{"compound": "WSnS3Se", "space_group": "P3m1", "system": "-1% biaxial strain in the (0001) plane", "method": "vdW-DF-C09", "mean density of states in a window of roughly ±0.2 eV centred on EF [states/eV per atom]": 0.290}
{"compound": "Sr2HfMnO6", "space_group": "P4/mmm", "method": "WC", "remark": "not the ground state; doubtful", "mean density of states in a window of roughly ±0.2 eV centred on EF [states/eV per atom]": 0.161, "near-EF spin polarization [%]": 85.08}
{"compound": "CdSiBi2", "space_group": "P3m1", "method": "LDA", "mean density of states in a window of roughly ±0.2 eV centred on EF [states/eV per atom]": 0.463, "average Fermi velocity [10⁵ m/s]": 4.314}
{"compound": "BaTiTe3", "space_group": "P6_3/mmc", "system": "(0001) biaxial strain, ε = -2%", "method": "PBE", "mean density of states in a window of roughly ±0.2 eV centred on EF [states/eV per atom]": 0.460, "strain energy Es [meV/atom]": 5.840, "average of the two in-plane principal stresses (tension taken as positive) [GPa]": -1.456}